First-principles data

r²SCAN gives Ca3GeO5 (P63mc) a total magnetic moment per atom of 0.00 μB per atom. r²SCAN gives hexagonal PbMn2Sb (P-6m2) a calculated band gap Eg of 0.00 eV. r²SCAN gives orthorhombic GaHgAgSe3 (C2221) an average volume per atom of 26.0 Å^3/atom. r²SCAN+rVV10 predicts that cubic K3SbS4 (I-43m) has a total magnetic moment per atom of 0.00 μB per atom. r²SCAN gives hexagonal Be2Zr (P6/mmm) a modulus of elasticity in shear of 100 GPa and a Young's modulus E of 237 GPa. r²SCANh predicts that LiLuS2 (I41/amd) has a formation energy of -2.12 eV atom⁻¹. r²SCAN predicts that orthorhombic Al2TlKO4 (P2221) has an average volume per atom of 14.8 Å^3/atom. r²SCAN linear response predicts that rhombohedral RuScNi2O6 (R3) (transition: Curie) has a paramagnetic Curie temperature θp from linear-response theory of -454 K. PBE gives trigonal Co4Na3S8 (P-3m1) a formation energy of -0.62 eV atom⁻¹. PBE predicts that Cr2PtAu (I4/mmm) has an average volume per atom of 15.1 Å^3/atom. r²SCAN predicts that monoclinic NbTlO4 (P2/c) has a density ρ of 7.79 g/cm³, a decomposition energy (negative if stable) of -28 meV per atom and a cohesive energy Ec of 5.35 eV atom⁻¹. r²SCAN+rVV10 gives orthorhombic AcLaF6 (Pmmn) an average volume per atom of 14.3 Å^3/atom.